Simulation summary

PBEsol run on Br4 Cs2 Ge1 (I4/mmm) finished: elastic stiffness constant C33 = 33.27 GPa, elastic stiffness constant C44 = 3.70 GPa, Hill-averaged Poisson ratio = 0.312, longitudinal wave speed cL in a polycrystal = 2.614 km/s, polycrystalline transverse sound velocity = 1.366 km/s, elastic Debye temperature θD = 135.4 K
r2SCAN run on copper niobium antimonide (CuNb2Sb3) (P-4m2) finished: elastic stiffness constant C33 = 238.7 GPa, elastic stiffness constant C44 = 82.52 GPa, Hill-averaged Poisson ratio = 0.242, longitudinal wave speed cL in a polycrystal = 5.236 km/s, polycrystalline transverse sound velocity = 3.055 km/s, elastic Debye temperature θD = 372.7 K
PBEsol run on Sr2RuPt3Si4 (P-4m2) finished: elastic stiffness constant C33 = 182.2 GPa, elastic stiffness constant C44 = 69.16 GPa, Hill-averaged Poisson ratio = 0.298, longitudinal wave speed cL in a polycrystal = 4.854 km/s, polycrystalline transverse sound velocity = 2.602 km/s, elastic Debye temperature θD = 332.0 K
r2SCAN run on RbKNaSb (P63mc) finished: elastic stiffness constant C33 = 24.41 GPa, elastic stiffness constant C44 = 7.60 GPa, Hill-averaged Poisson ratio = 0.242, longitudinal wave speed cL in a polycrystal = 3.088 km/s, polycrystalline transverse sound velocity = 1.802 km/s, elastic Debye temperature θD = 174.8 K
HSE06 run on Ta2In3 (P4/m) finished: elastic stiffness constant C33 = 177.9 GPa, elastic stiffness constant C44 = 61.96 GPa, Hill-averaged Poisson ratio = 0.328, longitudinal wave speed cL in a polycrystal = 4.027 km/s, polycrystalline transverse sound velocity = 2.038 km/s, elastic Debye temperature θD = 251.1 K
PBEsol run on Sc4RuRh (I422), at 4 GPa finished: elastic stiffness constant C33 = 204.9 GPa, elastic stiffness constant C44 = 15.57 GPa, Hill-averaged Poisson ratio = 0.380, longitudinal wave speed cL in a polycrystal = 5.255 km/s, polycrystalline transverse sound velocity = 2.313 km/s, elastic Debye temperature θD = 293.3 K
HSE06 run on C1 Sc2 Si1 Y1 (P4/mmm) finished: elastic stiffness constant C33 = 234.3 GPa, elastic stiffness constant C44 = 67.94 GPa, Hill-averaged Poisson ratio = 0.181, longitudinal wave speed cL in a polycrystal = 7.546 km/s, polycrystalline transverse sound velocity = 4.711 km/s, elastic Debye temperature θD = 581.2 K
r2SCAN run on calcium cobalt platinum nitride (Ca2CoPtN) (P4/mmm) finished: elastic stiffness constant C33 = 359.7 GPa, elastic stiffness constant C44 = 35.04 GPa, Hill-averaged Poisson ratio = 0.282, longitudinal wave speed cL in a polycrystal = 4.942 km/s, polycrystalline transverse sound velocity = 2.724 km/s, elastic Debye temperature θD = 350.2 K
r2SCAN run on LaPd6Pb (P4/mmm) finished: elastic stiffness constant C33 = 179.5 GPa, elastic stiffness constant C44 = 56.13 GPa, Hill-averaged Poisson ratio = 0.343, longitudinal wave speed cL in a polycrystal = 4.077 km/s, polycrystalline transverse sound velocity = 1.991 km/s, elastic Debye temperature θD = 255.0 K
r2SCAN run on zirconium niobium nitride (Zr4NbN4) (I4/m), cell parameters taken from Ti4NbN4 finished: elastic stiffness constant C33 = 1126 GPa, elastic stiffness constant C44 = 141.0 GPa, Hill-averaged Poisson ratio = 0.314, longitudinal wave speed cL in a polycrystal = 9.425 km/s, polycrystalline transverse sound velocity = 4.910 km/s, elastic Debye temperature θD = 743.3 K
PBEsol run on NbW4 intermetallic (I4/m) finished: elastic stiffness constant C33 = 505.3 GPa, elastic stiffness constant C44 = 124.9 GPa, Hill-averaged Poisson ratio = 0.298, longitudinal wave speed cL in a polycrystal = 5.256 km/s, polycrystalline transverse sound velocity = 2.819 km/s, elastic Debye temperature θD = 372.0 K
HSE06 run on TiZnGa intermetallic (P6_3/mmc) finished: elastic stiffness constant C33 = 224.7 GPa, elastic stiffness constant C44 = 90.52 GPa, Hill-averaged Poisson ratio = 0.215, longitudinal wave speed cL in a polycrystal = 5.937 km/s, polycrystalline transverse sound velocity = 3.576 km/s, elastic Debye temperature θD = 475.5 K
PBEsol run on AgYPo2 (R-3m) finished: elastic stiffness constant C33 = 69.50 GPa, elastic stiffness constant C44 = 14.36 GPa, Hill-averaged Poisson ratio = 0.356, longitudinal wave speed cL in a polycrystal = 2.968 km/s, polycrystalline transverse sound velocity = 1.401 km/s, elastic Debye temperature θD = 151.2 K
r2SCAN run on lithium tin sulfide (Li4SnS4) (I-42m) finished: elastic stiffness constant C33 = 23.03 GPa, elastic stiffness constant C44 = 12.74 GPa, Hill-averaged Poisson ratio = 0.273, longitudinal wave speed cL in a polycrystal = 4.152 km/s, polycrystalline transverse sound velocity = 2.320 km/s, elastic Debye temperature θD = 275.0 K
PBEsol run on O6 Pt1 Si1 Sr2 (I4/m) finished: elastic stiffness constant C33 = 237.6 GPa, elastic stiffness constant C44 = 51.39 GPa, Hill-averaged Poisson ratio = 0.335, longitudinal wave speed cL in a polycrystal = 6.168 km/s, polycrystalline transverse sound velocity = 3.072 km/s, elastic Debye temperature θD = 461.1 K
PBEsol run on BaLiBi intermetallic (P6_3/mmc) finished: elastic stiffness constant C33 = 39.29 GPa, elastic stiffness constant C44 = 25.99 GPa, Hill-averaged Poisson ratio = 0.193, longitudinal wave speed cL in a polycrystal = 3.150 km/s, polycrystalline transverse sound velocity = 1.942 km/s, elastic Debye temperature θD = 200.7 K